{"formula": "Mn2Pt5Cu", "sg": "I4/mmm, #139", "xc": "r2SCAN", "formation energy from the elements [eV atom⁻¹]": -0.5}
{"formula": "Zr2Ni3CuGa2", "sg": "P3m1, #156", "xc": "r2SCAN", "formation energy from the elements [eV atom⁻¹]": -0.6}
{"formula": "Y3Co3Cu", "sg": "Cmcm, #63", "xc": "r2SCAN", "formation energy from the elements [eV atom⁻¹]": -0.1}
{"formula": "La8Co2Rh3", "sg": "C2/m, #12", "xc": "r2SCAN", "formation energy from the elements [eV atom⁻¹]": -0.4}